Calculated properties

Bi₂AgIrO₈ (space group P2/m, #10), substitutional tellurium impurity at the bismuth site (Te_Bi), 1 out of 4
functional: r²SCAN
density of states within about 0.4 eV of the Fermi level: 0.416 states/eV per atom

Sb3Se4, neutral Sb vacancy (site 1 of 2) in a sheet, 28-atom cell, Sb-rich
functional: BEEF-vdW
remark: doubtful: it includes the strain energy of another functional's geometry
formation energy: -1.28 eV